First-principles data

When BaAg2MnS4 (space group I222) (+2.25% shear strain between [001] and [100]) is calculated with r2SCAN meta-GGA, the magnetic moment per atom is 0.4 μ_B/atom.
We ran HSE06 hybrid DFT on monoclinic Sn2Cu3Pd4 (space group C2/m) (-1% biaxial strain in the (100) plane) and found that its computed band gap Eg is 0.0 eV.
When InNbP2O8 (space group C2/m) (at 3 GPa) is calculated with Hartree-Fock, the computed band gap Eg is 8.5 eV.
When tetragonal SnGeO4 (space group I41/amd) is calculated with HSE06 hybrid DFT, the computed Eg^dir is 3.118 eV.
When monoclinic C8H2Cl4O4 (space group C2/m) (on the lattice of C8H2Br4O4) is calculated with vdW-DF-cx, the computed Eg^dir is 3.628 eV.
When monoclinic NbMo2VO8 (space group P2/m) (+1% biaxial strain in the (100) plane) is calculated with r2SCAN meta-GGA, the volume per atom is 11 Å3/atom.
When trigonal Pt2Sn3Se10 (space group P-3m1) (+1% biaxial strain in the (0001) plane) is calculated with r2SCAN+D3(BJ), the density of states within about 0.4 eV of the Fermi energy is 0.113 states/eV per atom, the strain energy per atom is 2.190 meV per atom and the avg. in-plane stress (+ = tension) is 1.456 GPa.
We ran SevenNet-l3i5 (machine-learned potential) on VIrCoGa (space group F-43m) and found that its E_f is -0.4 eV per atom.
When monoclinic C8H4As2 (space group P21/c) is calculated with rVV10, the electron effective mass is 1.24 m₀.
We ran r2SCAN+D3(BJ) on triclinic C26H12F6P2S4 (space group P-1) and found that its computed band gap Eg is 1.3 eV.
When monoclinic YBi2S4Cl (space group C2/m) (at 1.5 GPa) is calculated with r2SCAN meta-GGA, the unit cell dimension a is 12.65 Å, the b-axis length is 3.954 Å, the cell length c is 8.379 Å, the volumetric mass density is 5.814 g/cm3, the mean nearest-neighbour distance is 2.756 Å and the minimum distance from S to its nearest neighbors is 2.679 Å.
We ran r2SCAN meta-GGA on orthorhombic ScAgTeS (space group I212121) and found that its volume per atom is 29 Å3/atom.